Calculated properties

| Compound | Case | Theory | Result |
|---|---|---|---|
| indium phosphide InP | Cd–P complex (Cd(In)–P(In)), charge +1, atom: Cd with 4 P at 2.52 to 2.67 Å, part of the defect | r2SCAN meta-GGA | net Bader charge on Cd in the ground state 0.61 e |
| cadmium telluride CdTe | cadmium–tellurium divacancy (V(Cd)–V(Te)), charge 0, atom: Cd with 3 Te at 2.76 to 2.78 Å, 3.5 Å from the defect | r2SCAN meta-GGA | net Bader charge on Cd in the ground state 0.57 e; Δq_Bader(Cd) relative to the pristine bulk -0.03 e |